DFT results

crystal; space group; case; functional; result
MnHfO3; #148; -; r2SCAN; lowest optical phonon at the zone centre (negative if imaginary) 117.3 cm⁻¹
half-Heusler MgPtSb; -; -; PBEsol; phonon-limited resistivity at 300 K 12 μΩ cm
CdZn4SSe4; #160; -; r2SCAN; hole mass (harmonic mean over directions) 0.410 m_e
Fr2CsScF6; #87; -; r2SCAN; static dielectric constant 9
CaPd2AsP3; Imm2; +2.4% biaxial strain in the (001) plane; PBEsol; "energy relative to the unstrained cell 13.05 meV/atom; mean in-plane stress, positive in tension 4.243 GPa"
CdHg2In3Sb3Te3; Cm; -; PBEsol; lowest optical phonon at the zone centre (negative if imaginary) 24.29 cm⁻¹
Ta2WN3; #155; -; r2SCAN; "density 15.33 g/cm³; mean distance to the nearest neighbour 2.213 Å; lattice constant a 5.056 Å; lattice constant c 8.629 Å; mean distance from W to its 6 nearest neighbours 2.217 Å; mean distance from Ta to its 6 nearest neighbours 2.215 Å"
CTe2; Ibam; -; M06-SX; computed smallest direct gap 0.835 eV